Simulation summary

[DFT-PBEsol] Sc-Pt compound ScPt3 [Pm-3m, #221], using the GdPt3 cell parameters: elastic constant C44 = 84.65 GPa, Voigt-Reuss-Hill Poisson ratio ν_VRH = 0.274, speed of sound (longitudinal, polycrystalline) = 3.876 km s⁻¹, aggregate shear-wave velocity V_S = 2.164 km s⁻¹, elastic Debye temperature θ_D = 279.1 K
[DFT-PBE] strontium europium oxide (SrEu3O4) [Pm-3m, #221]: elastic constant C44 = 56.02 GPa, largest local spin magnetic moment μ_spin = 6.597 μB, Voigt-Reuss-Hill Poisson ratio ν_VRH = 0.227, speed of sound (longitudinal, polycrystalline) = 4.788 km s⁻¹, aggregate shear-wave velocity V_S = 2.845 km s⁻¹, elastic Debye temperature θ_D = 368.0 K